Q: What does DFT (LDA) give for layered hexagonal ZnO co-doped with 4.17 cat% Li and 4.17 cat% In, held flat (stress-free, Zn$_{44}$Li$_2$In$_2$O$_{48}$ SQS supercell, one configuration) (remark: not checked against measurements)?
A: The energy difference from the wurtzite phase, E − E$_{wurtzite}$ is 103.8 meV per formula unit.

Q: What does DFT-r2SCAN give for an In atom (bonded to 5 O at 2.07 to 2.21 Å) in amorphous In-Ga-Zn oxide (In:Ga:Zn = 2:3:1) (defect-free, quenched sample 1) (remark: such values missed their lab check, which had only other elements; a learned potential made the glass)?
A: The ¹¹⁵In NMR quadrupolar coupling parameter C_Q is -144 MHz and the η$_Q$ is 0.87.

Task: estimate the CCSD(T)//PBE0-D3(BJ) result for the gas-phase reaction GaCl2(NEt2) → GaCl(NEt2) + Cl (remark: not checked against measurements).
Answer: bond dissociation energy at 298 K (as an enthalpy) 423.3 kJ/mol

Task: estimate the transition-state theory on r2SCAN+rVV10 result for HfCl4 adsorbed on a full inhibitor layer of trimethoxy(phenyl)silane (bound by SiPh(OMe)3 + H* → SiC8H11O2* + CH4O; 2.1 per nm²), less one molecule per cell, on a-SiO$_2$ with an OH site density of 4.1 sites/nm² (cell footprint 1.45 nm², gas pressure set to 10 Pa) (remark: not checked against measurements; one patch of a glass that a learned potential made; the reference layer relaxed to a lower form; the slab has a lower form; with estimated vibrations).
Answer: log10 θ$_{eq}$ of the intact molecule at 250 °C, neglecting reactions -0.7

Q: What does r2SCAN+rVV10 give for Na and B co-doped wurtzite ZnO (4.17% and 4.17% of cation sites, respectively) (stress-free, Zn$_{44}$Na$_2$B$_2$O$_{48}$ SQS supercell, one configuration) (remark: not checked against measurements)?
A: The a-axis length is 3.203 Å and the unit-cell edge c is 5.168 Å.

Task: estimate the HSE06 on r2SCAN geometries result for an O atom (bonded to 1 In, 1 Ga and 1 Zn at 1.86 to 2.20 Å) in amorphous In-Ga-Zn oxide (In:Ga:Zn = 3:1:2) (defect-free, quenched sample 4) (remark: such values missed their lab check; a learned potential made the glass).
Answer: ¹⁷O QCC (C_Q) 5.67 MHz

Q: What does DFT-r2SCAN give for an O atom (bonded to 3 Ga; 2.79 Å from the defect) at an O vacancy holding one H (charge +1; as H on metal; the missing O was bonded to 1 In, 1 Ga and 1 Zn; nearest metals Zn at 1.9 Å, In at 2.1 Å, Ga at 2.7 Å, Zn at 3.4 Å and Zn at 3.4 Å) in InGaZnO$_4$ in a low-density amorphous state at 5.53 g/cm³ (remark: not checked against measurements; a learned potential made the glass; includes a lasting rearrangement of the glass; without the cell's charged background, about 0.2 eV higher per unit of positive charge; with the core hole its sign may differ)?
A: The O 1s binding energy shift in the initial-state approximation, relative to the O mean in the pristine film is 0.40 eV and the initial-state chemical shift of the O 1s XPS binding energy from the same atom's defect-free value is 0.00 eV.

Q: What does optB88-vdW//rev-vdW-DF2 give for the reaction 1/3 Ru3(CO)12(g) → Ru(s) + 4 CO(g) (remark: this method missed its lab check, putting depositions too far uphill)?
A: The reaction energy without zero-point or thermal corrections is 3.18 eV, the reaction Gibbs energy at 200 °C with all gaseous species at partial pressures of 1 bar is 0.38 eV, the reaction Gibbs energy at 300 °C with all gaseous species at partial pressures of 1 bar is -0.15 eV and the reaction Gibbs energy at 400 °C with all gaseous species at partial pressures of 1 bar is -0.68 eV.

Q: What does ωB97X-D3(BJ) give for gaseous RuBr2(CO)4⁺ (doublet, cation of: dibromotetracarbonylruthenium)?
A: The Hirshfeld-integrated spin density on each CO fragment is 0.00.

Task: estimate the PBE0-D3(BJ)//ωB97X-D3(BJ) result for the gas-phase dissociative electron attachment e⁻ + AlH(NMe2) → Al(NMe2) + H⁻ (remark: not checked against measurements).
Answer: thermochemical reaction threshold ΔE(0 K) 1.21 eV

Task: estimate the ωB97M-V without VV10//ωB97X-D3(BJ) result for gaseous GaH2(NEtMe) (name: (ethylmethylamido)dihydridogallium).
Answer: net dipole moment 0.71 D

Task: estimate the PBEsol on r2SCAN geometries result for the intrinsic I$_1$ fault on the (0001) plane in ZnO in P6$_3$mc, hexagonal (ε$_{zz}$ = +3% (z ∥ plane normal), enthalpy at the corresponding fixed σ$_{zz}$).
Answer: fault-induced potential step ΔV (electron potential energy), crossing towards the cation face -0.050 eV